Calculations on CuZrNS in No. 166 with r2SCAN yield a nearest neighbours (Zr–N) of 2.15 Å and a nearest neighbours (Cu–S) of 2.33 Å.

With HSE06, we obtain for ScHfS3 in P21/m a calculated band gap of 0.00 eV.

With r²SCAN+rVV10, we obtain for C₂₀H₁₀ClFN₂O in No. 2 a hole mass (at 11° from a) of 4.1 m_e and a hole mass (at 11° from the normal to the ac plane) of 13 m_e.

With r2SCAN, we obtain for CrRh₄ in No. 139 a reflectance (450 nm) of 70 %, a reflectance (550 nm) of 75 %, a reflectance (633 nm) of 78 % and a reflectance (650 nm) of 78 %.

With r²SCAN+U, we obtain for Ba₂TiTaO₆ in No. 71 a calculated band gap of 0.55 eV.

With r²SCAN+U, we obtain for HgCoV₂O₇ in No. 5 a volume of 13.2 Å³ per atom.

Calculations on HfNbRu₂ in No. 225 with r2SCAN yield a density of 12.1 g/cm³.

Calculations on NaScIn₂Br₆ in No. 146 with r²SCAN+rVV10 yield a nearest neighbours (Sc–Br) of 2.63 Å, a nearest neighbours (Na–Br) of 2.85 Å and a nearest neighbours (In–Br) of 3.27 Å.

Calculations on Lu₅Au₂Te₂ in No. 64 with r²SCAN+rVV10 yield an electrons per atom (filled shells, Te 5s) of 1.6, a band centre from the Fermi level (filled shells, Te 5s) of -12.47 eV, an electrons per atom (filled shells, Te 5p) of 4.5 and a band centre from the Fermi level (filled shells, Te 5p) of -4.12 eV.

With r2SCAN, we obtain for Ag₂RhF₈ in No. 12 a bulk over shear modulus of 3.05, a longitudinal sound speed of 3.26 km/s, a transverse sound speed of 1.56 km/s, a mean sound speed of 1.75 km/s, a Debye temperature of 218 K and a minimum lattice thermal conductivity of 0.62 W/(m K).

Calculations on FePt9Ga2 in P4/mmm with r2SCAN yield a plasma frequency of 3.82 eV, a rms Fermi velocity of 3.65 ×10⁵ m/s, a resistivity times mean free path of 13.1 ×10⁻¹⁶ Ω m², a lowest plasma frequency of 3.47 eV, a highest plasma frequency of 3.99 eV and a resistivity times mean free path along best axis of 12.1 ×10⁻¹⁶ Ω m².

With r2SCAN, we obtain for Ca₃Zn₂Al₉ in No. 71 a plasma frequency of 4.29 eV, a rms Fermi velocity of 6.76 ×10⁵ m/s, a resistivity times mean free path of 19.0 ×10⁻¹⁶ Ω m², a lowest plasma frequency of 3.94 eV, a highest plasma frequency of 4.80 eV and a resistivity times mean free path along best axis of 15.4 ×10⁻¹⁶ Ω m².

Calculations on LaNiCuAl₅ in No. 44 with r2SCAN yield a unscreened plasma energy of free electrons of 4.62 eV, a least unscreened plasma energy over polarisations of 4.30 eV, a lowest plasmon of 14.55 eV, a sunlight absorbed by an opaque piece of 41 %, a daylight through a 10 nm film of 15 % and a width of hyperbolic range of 0.00 eV.

With r2SCAN, we obtain for Y₄GeS₃ in No. 166 a nearest neighbours (Y–S) of 2.76 Å and a nearest neighbours (Y–Ge) of 2.82 Å.

With r²SCAN+U, we obtain for CsNpVCl₆ in No. 149 a volume of 35.2 Å³ per atom.

Calculations on LaRhCuGaSn in No. 129 with r2SCAN yield a states at the Fermi level of 0.45 per eV per atom.

Calculations on Ba₂PCl in No. 166 with r2SCAN yield a r2SCAN gap without the coupling of 1.38 eV.

Calculations on La₃Ni₂Si₂N₃ in No. 139 with r2SCAN yield a resistivity times mean free path along worst axis of 78.8 ×10⁻¹⁶ Ω m².

With r2SCAN, we obtain for Y₃As₂P in No. 164 an interband ε2 (0.5 eV) of 0.70, an interband ε2 (0.75 eV) of 0.36, an interband ε2 (1 eV) of 6.2, an interband ε2 (1.25 eV) of 10, an interband ε2 (1.5 eV) of 12 and an interband ε2 (2 eV) of 9.8.

With r2SCAN, we obtain for NaFeTiTe₃ in No. 2 a net magnetic moment of 0.00 μB per atom.

Calculations on Cs₃Co₂Br₈ in No. 166 with HSE06 yield a calculated band gap of 0.00 eV.

With r2SCAN, we obtain for La₈CoAg₂ in No. 12 a mean Bader basin volume (La) of 33.6 Å³, a mean Bader basin volume (Co) of 25.1 Å³ and a mean Bader basin volume (Ag) of 33.8 Å³.

Calculations on Sr₃CuIrO₆ in No. 15 with r2SCAN yield an elastic constant (C11) of 162 GPa, an elastic constant (C12) of 77.0 GPa, an elastic constant (C13) of 89.9 GPa, an elastic constant (C22) of 169 GPa, an elastic constant (C23) of 69.1 GPa and an elastic constant (C33) of 196 GPa.

Calculations on Ti₃Rh₂Cu in No. 123 with r2SCAN yield a states at the Fermi level of 0.76 per eV per atom.